First-principles data

## a-InGaZnO4 at a low density of 4.75 g/cm³, H atom (neighbours Ga at 1.57 Å (which has 3 O); nearest O at 2.75 and 2.95 Å) at an O vacancy holding two H (charge +2; as one H on metal and a hydroxyl; the missing O was bonded to 1 Ga and 2 Zn; nearest metals Ga at 1.8 Å, Zn at 2.5 Å, Zn at 2.8 Å, In at 3.1 Å and Ga at 3.7 Å)
r²SCAN results
remark: such values missed their lab check, which had only other elements; a learned potential made the glass
quadrupole coupling C_Q of ²H: 0.072 MHz
field-gradient asymmetry η: 0.02